DFT results

1. MgLi2SiSTe3 (space group Cm): PBEsol formation energy from the elements -0.71 eV/atom